Simulation summary

RPBE gives Ni at the Σ11 (332)[1-10] symmetric tilt grain boundary in fcc Cu (0.83 solute atoms per nm²) (remark: the same calculation in r2SCAN missed its lab check; the solute's site lies off the boundary plane) a strongest-binding-site segregation energy, relative to the most stable site in bulk Cu (negative if bound) of 0.00 eV.
r2SCAN with HSE06 band edges predicts that a tin substitutional on titanium in rhombohedral barium metatitanate (best-case growth conditions for incorporation, μ_Sn = 0 eV and μ_Ti = -4.72 eV with the elemental standard states as zero) (remark: not checked against measurements) has a formation energy E_f of the defect with charge 0 for a Fermi level at the top of the valence band of 0.06 eV and a midgap formation energy of 0.06 eV.
PBEsol on r2SCAN geometries gives a manganese interstitial in divanadium nitride (P-31m, #162) (remark: not checked against measurements) a dissolution energy of Mn, referenced to bulk Mn of 3.72 eV.
optB88-vdW//rev-vdW-DF2 predicts that CH3O on Ir(111) in the presence of preadsorbed EtCp (1.9 ligands/nm²) (slab cell with a surface area of 1.61 nm²) (remark: the same calculation in rev-vdW-DF2 missed its lab check on clean surfaces; the clean surface's cell may differ in width) has an adsorption energy difference from the bare surface (positive if weaker) of -0.05 eV.
DD-PBE0 on HSE06 geometries gives Be on C's site next to a vacancy of C in C (Fd-3m) (charge -3, spin 1/2, about Cs symmetry, nucleus: C with 3 C at 1.51 to 1.53 Å and 1 Be at 1.78 Å, 2.96 Å from the atom with the most spin, mean of 2 alike) a ¹³C Fermi contact term a of 42.5 MHz, a dipolar ¹³C hyperfine coupling constant T (A∥ = a_iso + 2T) of 7.49 MHz and an integrated spin magnetization in the atom's Voronoi volume of 0.064 electrons.
optB88-vdW//rev-vdW-DF2 predicts that SiCl* on Co/Si-terminated CoSi(100) precovered with 10.2 O*/nm² (slab cell with a surface area of 1.17 nm²) (remark: the same calculation in rev-vdW-DF2 missed its lab check on clean surfaces; the surface itself rearranges; the layer rearranges into a lower form than its reference; an adsorbed state may be short-lived; may include a further rebuilding of the surface) has an adsorption energy difference from the bare surface (positive if weaker) of -0.16 eV.
r2SCAN+rVV10 predicts that Mg-doped wurtzite ZnS with Mg on 33.3% of cation sites (zero stress, one Zn32Mg16S48 special quasirandom structure (SQS)) (remark: not checked against measurements) has an ε11^S (static, ⊥ c) of 7.53, an εzz (static, z ∥ c) at constant strain of 7.99, an ε∞,⊥ of 4.80 and an optical dielectric constant along the c-axis of 4.89.
r2SCAN+rVV10 with HSE06 band edges predicts that an erbium substitutional on indium in zincblende indium monoantimonide (F-43m, #216) (using elemental reference phases for the atomic chemical potentials) (remark: an unsure finite-size correction; the guest's 4f shell is frozen; not checked against measurements) has a midgap formation energy of -0.59 eV and a defect charge state q (EF at midgap) of 0.00 e.
r2SCAN on PBEsol geometries gives randomly placed Rh atoms on Mo sites in Mo (Im-3m) (12.0 per 100 lattice sites) a N(EF) of 0.74 states/(eV atom).
RPBE on r2SCAN geometries gives the recoil ejection of Ge from the surface of bare Ge(100), with buckled dimers (p(2×2)) (kick 50° from the outward normal at a random open azimuth to the Ge atom, which has 3 Ge-Ge bonds to the surface and is outermost, 1.28 nm² cell at 0 K) (remark: the same calculation in r2SCAN missed its lab check on differences between elements' cohesive energies) a vertical dissociation energy for removing a neutral germanium atom at fixed geometry of 4.39 eV.
r2SCAN+rVV10//rev-vdW-DF2 gives CH3NH2* → CH3NH* + H*, Al/Cu-terminated η2-CuAl(001), axes b < c < a (remark: not checked against measurements) a ΔrE for separately adsorbed species of -0.06 eV.
r²SCAN gives Sn substituting for Al at a mixed (a+c) threading dislocation in aluminium nitride (P6_3mc, #186) (b = 1/3⟨11-23⟩, line direction [0001], slip plane (1-100), lowest-energy core found, one defect every 10.0 Å along the line) (remark: this method missed its lab check in Si; may not be converged with the cell's size) a binding energy to the dislocation (positive = attractive) at a Fermi level 0.9 eV above the VBM of 1.09 eV and a binding energy to the dislocation (positive = attractive) at a Fermi level 3.58 eV above the VBM of 3.99 eV.
PBEsol + harmonic transition-state theory on rescaled r2SCAN geometries and vibrations predicts that B_i migration in molybdenum monophosphide (P-6m2, #187) (along [001], the fastest diffusion direction, p(B2H6) = p(H2) = 1 bar, assuming a dilute solution and no compound formation) (remark: not checked against measurements) has a log10 permeability in atoms/(m·s) at 100 °C of -13.1, a log10 permeability in atoms/(m·s) at 400 °C of 5.0 and a log10 permeability in atoms/(m·s) at 800 °C of 13.5.
r2SCAN+rVV10 predicts that a free-standing (201) film of 8 cation layers cut from antipolar orthorhombic (Pbca) HfO2 (indexed on a 10.0 × 5.2 × 5.0 Å cell, with 3 H2O taken up on each face per 74 Å² cell) (remark: not checked against measurements; sensitive to the arrangement of H) has a mean cation–anion bond length in cation layer 1 (numbered from the higher-vacuum-level side) of 2.077 angstrom, a mean cation–anion bond length in cation layer 2 (numbered from the higher-vacuum-level side) of 2.133 angstrom, a mean cation–anion bond length in cation layer 3 (numbered from the higher-vacuum-level side) of 2.132 angstrom, a mean cation–anion bond length in cation layer 4 (numbered from the higher-vacuum-level side) of 2.132 angstrom, a mean cation–anion bond length in cation layer 5 (numbered from the higher-vacuum-level side) of 2.132 angstrom and a mean cation–anion bond length in cation layer 6 (numbered from the higher-vacuum-level side) of 2.132 angstrom.
HSE06 on r2SCAN geometries gives a Ga atom (bonded to 4 O at 1.84 to 1.87 Å) in In-Ga-O in the amorphous phase (In:Ga at. ratio 2:1) (defect-free, melt-quenched sample 8) (remark: such values missed their lab check; a learned potential made the glass) a ⁷¹Ga quadrupole coupling constant (C_Q) of -2.8 MHz.
LC-ωPBE-D3(BJ)/SMD//B3LYP-D4 gives aqueous-phase Si–H bond scission in Si(OH)3-H by water (aided by H3PO4) (with 3 extra explicit water molecules and 1 M etchant, via an associative route) (remark: this method missed its lab check) a G(reactant complex) − G(separated reactants) at 25 °C of 20.6 kJ mol⁻¹, a ΔG(INT) vs. separated reactants (adduct, 25 °C) of 63.9 kJ mol⁻¹, a G_TS2 − ΣG(isolated reactants) at 25 °C (cleavage of the Si–H bond accompanied by 4 H transfers) of 100.6 kJ mol⁻¹ and a free energy of the product complex with respect to the isolated reactants at 25 °C of -48.5 kJ mol⁻¹.
rev-vdW-DF2 predicts that an ordered monolayer of the phosphonic acid C12H27O3P (R-PO(OH)2 → RPO3H* + ½ H2, R = dodecyl) on bare tetragonal W2N(001), of the β-Mo2N type (3.64 molecules per nm², 2 per cell) (remark: this kind of calculation missed its lab check; such tilts were far too large) has a tail tilt ⟨θ⟩ from the surface normal of 52 deg.
CCSD(T)//ωB97X-D3(BJ) predicts that the gas-phase protolysis AlH(CH3CH(CH3)O)(CH3) + H2 → AlH2(CH3CH(CH3)O) + CH4 (remark: the same calculation in ωB97M-V missed its lab check on activation energies) has an enthalpic barrier at 298 K from infinitely separated reactants along the singlet reaction path of 139.0 kJ mol⁻¹.
HSE06 gives a carbon interstitial in monoclinic zirconium(IV) oxide (N↑ − N↓ equivalent to 1 μB at q = -1 and 0 μB at q = -2, higher-lying local minimum at q = -1) (remark: one charge is never the lowest (negative U)) a configuration-coordinate difference ΔQ between the q = -1 and q = -2 equilibrium geometries of 2.26 amu^½ Å and a ΔR_max between charge states -1 and -2 of 0.27 angstrom.
HSE06 on r2SCAN geometries gives a hydroxyl's H at interstitial H (charge +1) in amorphous indium gallium zinc oxide with an atomic ratio of In:Ga:Zn = 10:1:1 (remark: such values missed their lab check, which had only other elements; a learned potential made the glass; some sites aren't minima in HSE06; some sites include a lasting rearrangement of the glass) an average of abs(C_Q) for hydrogen-2 over the 13 sites where the O it is bound to is bonded to 3 In of 0.234 MHz.
rev-vdW-DF2 predicts that the reaction 1/2 [CoCl2]2(g) + 5/2 SiH4(g) → CoSi2(s) + 1/2 SiCl4(g) + 5 H2(g) (remark: this method missed its lab check, putting depositions too far uphill) has an electronic energy of reaction of -4.09 eV, a reaction free energy at 200 °C with each gas at 1 bar of -5.15 eV, a reaction free energy at 300 °C with each gas at 1 bar of -5.34 eV and a reaction free energy at 400 °C with each gas at 1 bar of -5.55 eV.
PBEsol ΔSCF on r2SCAN+rVV10 geometries gives a Cl atom (bonded to In, and to Al of the surface; one of 3 alike) of intact adsorbed InCl3 on Al2O3(0001) (α phase, clean surface) (0.73 nm⁻² coverage) (remark: its lab check passed, but had no case like this) a binding energy Eb of the chlorine 2p3/2 level with respect to the vacuum level of the surface without adsorbates (calibrated to one measured line) of 205.20 eV.
HSE06-D3(BJ)//r2SCAN+rVV10 gives the etch step (*NH)SiF2(CH3) + HF(g) + NH3(g) → *NH2 + NH3(g) + SiF3(CH3)(g) (HF breaking the last Si-N back bond, with NH3 as the proton's relay) on OH-terminated SiO2(101) (α-cristobalite, single silanols, 4.9 OH nm⁻²) (A_cell = 1.63 nm²) (remark: not checked against measurements; a proton is already shared or passed in the adsorbed state) an energy of co-adsorption of both molecules prior to reaction (exothermic negative) of -1.69 eV.
HSE06+D3(BJ)//r2SCAN+rVV10 predicts that a single In_ad on Si(111) with all top-layer Si atoms singly F-terminated (remark: the same calculation in r2SCAN+rVV10 missed its lab check on metal adatoms; the program warned about an electronic state; an idealized termination) has an adsorption energy referenced to the isolated gas-phase atom (negative if bound) of -1.730 eV.